| Compound | Case | Functional | Remark | Result |
|---|---|---|---|---|
| O interstitial at the NiSi0.5Ge0.5(010)/Si0.5Ge0.5(001) interface | 2D concentration of 1.62×10¹⁴ atoms per cm² | r2SCAN | another sort of site lies lower; the Fermi level reaches a band edge; an idealized interface; this method failed its lab check | Schottky barrier height for electrons, φ_Bn 0.57 eV; p-type Schottky barrier height 0.03 eV |
| CdS/Cd0.4375Mg0.5625S0.4375Se0.5625 heterostructure on a (110) InP substrate | - | HSE06 + spin-orbit coupling | - | E_c(second layer) - E_c(first layer) 0.612 eV; E_v(first layer) - E_v(second layer) 0.039 eV; theoretical energy gap of the first layer 2.087 eV; theoretical energy gap of the second layer 2.737 eV |
| Al0.6875In0.3125N/Ga0.625In0.375N heterostructure on a (0001) Ga0.625In0.375N substrate | - | HSE06 + spin-orbit coupling | this method failed a lab check: barrier for holes | E_v(first layer) - E_v(second layer) -0.349 eV |
| amorphous Y0.9Si0.1O1.33N0.15 on GaN | - | r2SCAN | a learned potential made the glass | insulator mass density ρ 4.709 g/cm3; ε_∞ of the gate dielectric 3.823 |